At the HSE level, Ir3Co5Ru4 (space group C2, monoclinic) (remark: doubtful: it includes the strain energy of another functional's geometry) shows an energy of mixing from RuCo2 and RuIr2 in the Immm structure of -20.32 meV/atom.